Computed values

r²SCAN run on low-density amorphous InGaZnO4 (5.24 g/cm³), O atom (neighbours Ga at 1.94 Å (which has 5 O), Zn at 1.97 Å (4 O), Zn at 2.09 Å (4 O), In at 2.16 Å (5 O)), defect-free, melt-quenched sample 1 (remark: not checked against measurements; a learned potential made the glass) finished: initial-state O 1s core-level shift (CLS) from the mean O binding energy in the defect-free film = 0.39 eV